Simulation summary

Within r2SCAN, interstitial H in amorphous Ga-Zn oxide (Ga:Zn = 2:1) (charge -1, as a hydroxyl whose O is bonded to Ga at 2.00 Å, Ga at 2.03 Å, with the next O 2.35 Å from H) (remark: a learned potential made the glass; this method's wavenumbers just missed their lab check) is found to have a harmonic O–H stretch wavenumber of 3724 cm-1, a r(O–H) of 0.967 Å and a net Bader charge of H of 0.57 e.
interstitial H in amorphous In-Ga-Zn oxide (In:Ga:Zn = 2:2:1) (charge -1, as a hydroxyl whose O is bonded to In at 2.17 Å, In at 2.28 Å, with the next O 2.17 Å from H) was studied in r2SCAN (remark: a learned potential made the glass; this method's wavenumbers just missed their lab check), where its harmonic O–H stretch wavenumber equals 3644 cm-1, its r(O–H) equals 0.970 Å and its net Bader charge of H equals 0.57 e.